DFT results

1. orthorhombic TiB4 (Immm, No. 71): DFT-PBEsol ΔHf -0.27 eV per atom